HPN2 (P212121), neutral N vacancy (2-fold site), 32-atom cell; BLYP; calculated widest DOS gap near the Fermi level E$_F$: 2.067 eV; calculated HOMO-LUMO gap: 0.473 eV